| compound | case | theory | remark | result |
|---|---|---|---|---|
| amorphous HfO2 surface at a coverage of 6.7 F atoms per nm² | surface F atom (bonded to Hf; accepting an H bond from Br; 1.5 Å below the adsorbate-free surface's top heavy atom) beside intact adsorbed HBr, θ = 0.84 nm⁻² | r2SCAN ΔSCF on r2SCAN+rVV10 geometries | its lab check passed, but had no case like this; one small patch, and a learned potential made the glass; the surface is metastable, as it has a lower form; at best metastable, as a reacted form is lower; a bond of the surface opens | F 1s BE (vs. E_vac of the adsorbate-free surface, one-point calibration to experiment) 691.46 eV |
| amorphous 3:1:2 indium-gallium-zinc oxide | O atom (bonded to 1 In and 3 Zn; 3.30 Å from the defect) at an O vacancy with one H 4.4 Å away (charge -1; as H on metal; the missing O was bonded to 3 In; the metals nearest to the vacant site are In at 1.5 Å, In at 2.2 Å, Ga at 2.5 Å, In at 2.7 Å and In at 3.5 Å) | LAK on r2SCAN geometries | such values missed their lab check; a learned potential made the glass; it may ionize in a larger cell; metals trap two of the electrons, and in HSE06 such forms are almost never as stable as charge +1; includes a lasting rearrangement of the glass | ¹⁷O quadrupole coupling constant (C_Q) 1.99 MHz |